Computed values

compound, space group, theory, mean interband ε″ (800–2500 nm)
NbPdP, "Pnma, no. 62", r2SCAN, 39